Calculated properties

## gas-phase reaction MgFCl → MgCl + F
PBE0-D3(BJ) results
length of the Mg-F bond to the dissociating ligand before dissociation: 1.746 Å
total Wiberg-Mayer bond order to the leaving ligand: 0.23
relaxed force constant of the cleaved bond, before cleavage: 344 N/m
Σq_Bader over the atoms of the leaving ligand, reactant state: -0.89 e
vertical electronic dissociation energy (unrelaxed fragments): 558 kJ/mol